Calculated properties

formula	system	theory	remark	result
the reaction Ru(cymene)(chd)* → Ru(cyclo[C(CH(CH2)(CH3))CHCHC(CH3)CHCH])(chd)* + H* on Ru(10-15) precovered with 5.9 O per nm²	1.69 nm² cell, chd: 1,3-cyclohexadiene, cymene: p-cymene	RPBE//rev-vdW-DF2	the layer rearranges into a higher form than its reference, and a lower one may exist; the search may have missed a lower arrangement of the layer	ETS − E(gas-phase reactant) 1.61 eV
*MoO2I2 → *MoO2I + *I on Mo(321) predosed with iodine to 5.4 atoms nm⁻²	slab cell with a surface area of 1.11 nm²	rev-vdW-DF2	this method missed its lab check on clean surfaces' barriers; the saddle has no imaginary mode on a rigid slab; the layer rearranges into a higher form than its reference, and a lower one may exist	ETS − E(gas-phase reactant) -2.66 eV; ΔEa,app (covered − clean), with gas-phase reference states 4.21 eV